Simulation summary

Compound & Space group & Functional & Energy relative to the Pnma structure [meV/atom] \\
\hline
CO2 & P42/mnm & r2SCAN+D3(BJ) & -3.49 \\